Crystal & Symmetry & Case & Theory & Result \\
\hline
ZrFe5Ga7 & Cm & neutral Fe vacancy (next to 3 Fe and 7 Ga), 26-atom cell & DFT (r2SCAN) & DOS near E$_F$ (about ±0.4 eV) 0.455 states/eV per atom; spin polarisation near the Fermi level -26.12 %; net spin magnetic moment per cell 20.51 μB; maximum site-projected spin moment 2.731 μB \\
thortveitite-type Sc$_2$Si$_2$O$_7$ & - & Rh$_{Sc}$ center, 1 in 8 & hybrid DFT (HSE06) & calculated max. energy gap near E$_F$ 4.251 eV; calculated HOMO-LUMO gap 4.251 eV \\
Na$_4$InBr$_5$ & I4/m & (100) slab, 4.8 Å film & DFT (r2SCAN) & ionization potential 4.6 eV \\
SrMoNiP$_2$ & I-4m2 & neutral V$_{Ni}$ center, 25-atom cell & MS-B86bl & DOS near E$_F$ (about ±0.4 eV) 0.481 states/eV per atom \\